Calculated properties

Formula, Symmetry, System, Method, Remark, Result
tetragonal Co₃CuAl₂, P4mm, "v_Al× (next to 4 Al, 6 Co and 4 Cu), 24-atom cell", r2SCAN, -, electronic DOS in a window of about ±0.4 eV centered on the Fermi energy 0.723 states/eV per atom; spin polarisation near the Fermi level -49.23 %; max. atomic spin moment ms 1.722 Bohr magnetons
monoclinic Sn₄GeSi₇, Cm, "v_Sn× (site 4 of 4), 36-atom cell", r2SCAN+SOC, -, electronic DOS in a window of about ±0.4 eV centered on the Fermi energy 0.100 states/eV per atom
monoclinic Y₆As₅Bi, C2/m, -, PBEsol, -, electronic DOS in a window of about ±0.4 eV centered on the Fermi energy 0.155 states/eV per atom
triclinic Si₇C₄Ge₃, P1, "N_C (site 1 of 4), 1 in 8", r2SCAN, -, electronic DOS in a window of about ±0.4 eV centered on the Fermi energy 0.150 states/eV per atom
orthorhombic Ta₂NbWS₈, Pmm2, "W_Ta× (site 2 of 2), 24-atom cell", rVV10, -, electronic DOS in a window of about ±0.4 eV centered on the Fermi energy 0.544 states/eV per atom
cubic Ti₃Sn, Pm3̄m, "Al_Sn, 1 in 8", r2SCAN, -, electronic DOS in a window of about ±0.4 eV centered on the Fermi energy 1.326 states/eV per atom
hexagonal Mg₃Ga, P6̄m2, "Hᵢ×, 48-atom cell", PBEsol, doubtful, electronic DOS in a window of about ±0.4 eV centered on the Fermi energy 0.411 states/eV per atom
cubic Co₁₅PdMn₈Ga₈, F4̄3m, -, r2SCAN-L, -, electronic DOS in a window of about ±0.4 eV centered on the Fermi energy 0.607 states/eV per atom; spin polarisation near the Fermi level 46.47 %; max. atomic spin moment ms 2.884 Bohr magnetons
Sn5Ge6Si5, P3m1, -, LDA, -, electronic DOS in a window of about ±0.4 eV centered on the Fermi energy 0.128 states/eV per atom
Nb3S4, P63/m, "Pt substituting for Nb, 1 in 12", r2SCAN, -, electronic DOS in a window of about ±0.4 eV centered on the Fermi energy 0.364 states/eV per atom
tetragonal In₉GaSn₂, P4/mmm, -, r2SCAN-L, -, electronic DOS in a window of about ±0.4 eV centered on the Fermi energy 0.496 states/eV per atom
Nb2Al, I4/mcm, -, MS-B86bl, -, electronic DOS in a window of about ±0.4 eV centered on the Fermi energy 0.706 states/eV per atom
tetragonal La₂AuAl₇, P4mm, "Pb_Al (site 2 of 5), 1 in 28", PBEsol, -, electronic DOS in a window of about ±0.4 eV centered on the Fermi energy 0.425 states/eV per atom
monoclinic Pt₈Zn₄Si₃Ge, Cm, -, r2SCAN, -, electronic DOS in a window of about ±0.4 eV centered on the Fermi energy 0.294 states/eV per atom; formation energy referenced to the P21/m phases of Pt₂ZnSi and Pt₂ZnGe 2.750 meV/atom
V2Fe3Pt3, Pmmm, -, PBEsol, doubtful, electronic DOS in a window of about ±0.4 eV centered on the Fermi energy 0.761 states/eV per atom; spin polarisation near the Fermi level -56.87 %; max. atomic spin moment ms 2.559 Bohr magnetons
monoclinic Zr₂TiGa₂, C2/m, -, HSE06, -, electronic DOS in a window of about ±0.4 eV centered on the Fermi energy 0.627 states/eV per atom